First-principles data

## a-HfO₂ with an OH site density of 6.7 sites/nm², reaction O-H* + Ru(tmm)(CO)3 → O-Ru(CO)3(tmm·H)* (Ru(tmm)(CO)3 = tricarbonyl(trimethylenemethane)ruthenium), 1.19 nm² cell, gas at 10 Pa
transition-state theory on r2SCAN+rVV10 results
remark: this method missed its lab check on sticking probabilities; one patch of a glass that a learned potential made
Arrhenius activation energy of the reaction from the adsorbed state (250 °C): 1.12 eV
log10 of the prefactor of the reaction from the adsorbed state in s⁻¹ (250 °C): 11.4
log10 of the rate constant of the reaction from the adsorbed state in s⁻¹ (250 °C): 0.6
log10 of the reverse rate constant in s⁻¹ (250 °C): 3.8
log10 of the forward rate per site in s⁻¹, ignoring the reverse reaction (250 °C): -5.0

## isolated Ge⁰–Cs⁰ atom pair, lowest electronic state found, classical scattering by the repulsive part of the potential, by centre-of-mass energy
scalar-relativistic LDA results
remark: not checked against measurements
momentum-transfer cross section (at 100 eV): 5.07 Å²
momentum-transfer cross section (at 300 eV): 3.09 Å²
momentum-transfer cross section (at 1000 eV): 1.71 Å²
momentum-transfer cross section (at 3000 eV): 0.894 Å²

## Al adatom on free-standing 1L 1H-WS₂ with a V_W + 3V_S defect complex of adjacent sites, cut from the upper face
HSE06+rVV10 on r2SCAN+rVV10 geometries results
remark: not checked against measurements; leaving the opening costs more
barrier to pass through the sheet from where it lands (from above): 1.63 eV
barrier to pass through the sheet from where it lands (from below): 0.00 eV

## [Zr(NO₃)(OH)(H₂O)₅]2+ in water, dodecahedral, singlet, ligand bound by 2 O; ligand, in any protonation state: nitrate
B3LYP-D4/C-PCM with no outer waters results
O-H bond length of the most positive H: 0.973 Å
zero-point energy: 403.5 kJ/mol
coordination number of Zr: 8

## an O vacancy with added 2 H near the interface of amorphous HfO2 on amorphous InGa3Zn2O8, 1.4 Å into the amorphous InGa3Zn2O8 from interface 1
TASK results
remark: one site in one model; a metastable level in HSE06; the glass itself may hold the carrier; the passivant doesn't stay bonded at the defect; includes a wider rearrangement of the stack; the same calculation in HSE06 missed its lab check
transition level above valence band of amorphous InGa3Zn2O8 (+1/0): 1.95 eV

## perovskite SrTiO3 with 1 Zr for Ti in 4 formula units, (001) film clamped to the lattice of SrMoO3, space group P1, pseudocubic axes a ≤ b
LDA results
remark: the same calculation in r2SCAN+rVV10 missed its lab check; for one orientation of the dopants; the cell is polar, so this may be a frozen ferroelectric's response; r2SCAN+rVV10 missed a lab check of how strain shifts anatase's soft mode; omits the quantum motion that keeps real SrTiO3 non-polar
soft-mode frequency along a: 91 cm-1
soft-mode frequency along b: 33 cm-1
soft-mode frequency along c: 156 cm-1
soft-mode share of the ionic permittivity along a: 0.14
soft-mode share of the ionic permittivity along b: 0.13
soft-mode share of the ionic permittivity along c: 0.16

## clean (100) surface of TiN, inhibitor layer of bis(dimethylamino)dimethylsilane (bound by SiMe2(NMe2)2 → SiC4H12N* + C2H6N*), 1.78 nm² cell, 0.6 molecules per nm²
r2SCAN+rVV10 results
mean length of the Si-N bonds to the surface: 1.73 Å
mean length of the N-Ti bonds to the surface: 2.34 Å
mean Bader charge of a molecule's largest adsorbed fragment: 0.75 e
change in the cell's dipole moment from the uninhibited surface (positive if its positive end points outward): 0.24 e Å

## amorphous In₂O₃, In atom (bonded to 5 O at 2.06 to 2.28 Å) (the higher in coupling of 2 such), defect-free, quenched sample 4
HSE06 on r2SCAN geometries results
remark: such values missed their lab check, which had only other elements; a learned potential made the glass
quadrupole coupling C_Q of ¹¹⁵In: 282 MHz

## a-InGaZnO₄ (low density, 4.75 g/cc), O atom (neighbours Ga at 1.82 Å (which has 4 O), Zn at 1.94 Å (4 O), In at 2.04 Å (4 O)), defect-free, quenched sample 2
LAK ΔSCF on r2SCAN geometries results
remark: not checked against measurements; a learned potential made the glass
core-level O 1s binding-energy shift (relative to its element's mean in the defect-free film): -0.14 eV

## gaseous HfF2(NH2), name: amidodifluorohafnium
B2GP-PLYP-D3(BJ)//ωB97X-D3(BJ) results
remark: not checked against measurements
vertical ionization energy: 7.41 eV
adiabatic ionization energy: 7.18 eV
vertical electron affinity: 0.78 eV
adiabatic electron affinity: 0.82 eV
anion vertical detachment energy: 1.06 eV

## the reaction CH3OH* → CH3O* + H* on Mo(110) precovered with 1.7 PhEt per nm², 1.75 nm² cell, PhEt: ethylbenzene
harmonic transition-state theory on r2SCAN+rVV10//rev-vdW-DF2 results
remark: the same calculation in rev-vdW-DF2 missed its lab check on clean surfaces' barriers; the search may have missed a lower arrangement of the layer
log10 of the forward rate constant in s⁻¹ (200 °C): 12.7
log10 of the forward rate constant in s⁻¹ (300 °C): 12.7
log10 of the forward rate constant in s⁻¹ (400 °C): 12.7
log10 of the backward rate constant in s⁻¹ (300 °C, per site at unit coverages): -2.4

## CoH(PF₃)₃ on Co/Si-terminated CoSi(100)
optB88-vdW//rev-vdW-DF2 results
remark: the same calculation in rev-vdW-DF2 missed its lab check
formation energy (against Co(s), HF(g), PH3(g) and H2(g)): -8.19 eV